Calculated properties

When the (11-20) surface of YScO3 in R3c (8.3 Å film) is calculated with DFT (LDA), the theoretical Eg is 3.5 eV. Experimentally, YScO3 (amorphous) has a band gap of 6.0 eV (film).